Calculated properties

crystal  space group  theory  result
YLaS2F2  P4mm  r2SCAN  nearest neighbours (Y–F) 2.49 Å; nearest neighbours (La–F) 2.55 Å; nearest neighbours (Y–S) 2.82 Å
barium tellurate (BaTeO4)  I4_1/a  r2SCAN  nearest neighbours (Te–O) 1.82 Å; nearest neighbours (Ba–O) 2.75 Å
Zr2S  P-3m1  r2SCAN  nearest neighbours (Zr–S) 2.59 Å
Sr3Pd4Sb4  Immm  r²SCAN+rVV10  nearest neighbours (Pd–Sb) 2.58 Å; nearest neighbours (Sr–Sb) 3.41 Å; nearest neighbours (Sr–Pd) 3.45 Å
Al5CuPd6  Immm  r2SCAN  nearest neighbours (Pd–Al) 2.60 Å; nearest neighbours (Pd–Cu) 2.65 Å
Ni3La3Si7  Amm2  r2SCAN  nearest neighbours (Ni–Si) 2.28 Å; nearest neighbours (La–Si) 3.11 Å
PuUAc2N4  P2/m  r2SCAN  nearest neighbours (U–N) 2.28 Å; nearest neighbours (Pu–N) 2.49 Å; nearest neighbours (Ac–N) 2.73 Å
ZnNi2Y2  Immm  r2SCAN  nearest neighbours (Ni–Ni) 2.46 Å; nearest neighbours (Ni–Zn) 2.56 Å; nearest neighbours (Y–Ni) 2.81 Å